Simulation summary

compound  symmetry  case  functional  remark  result
monoclinic zirconium dioxide  -  sulfur on the oxygen site (S_O), charge -1, spin 1/2, on the O site with 3 Zr at a mean 2.09 Å, about C1 symmetry, nucleus: Zr with 6 O at 2.15 to 2.29 Å and 1 S at 2.42 Å, with the most spin  DD-PBE0 on HSE06 geometries  not checked against measurements  quadrupole coupling eQVzz/h of ⁹¹Zr 21.9 MHz
HZO (HfZrO₄)  Pc  aluminum–fluorine complex (Al_Zr–F_O), polar orthorhombic phase, Hf and Zr in alternate (001) planes, charge +1, spin 1/2, on the O site with 2 Hf and 1 Zr at a mean 2.11 Å, about C1 symmetry, nucleus: Zr with 7 O at 2.08 to 2.26 Å, 3.6 Å from the atom with the most spin  PBEsol on HSE06 geometries  a lower, rearranged state exists  quadrupole coupling eQVzz/h of ⁹¹Zr -15.5 MHz; net spin on the atom (in its Voronoi cell) 0.000 electrons